Computed values

Task: estimate the PBEsol result for interstitial C at the asymmetric 35.4° grain boundary (1 -4 1)/(-11 -4 5) (Σ27) in bcc Mo (site ranked 36 of 67 from the most stable by a learned potential, 0.79 solute atoms per nm²) (remark: not checked against measurements).
Answer: solute segregation energy with respect to the most stable solute site in bulk Mo (negative for attraction) -1.03 eV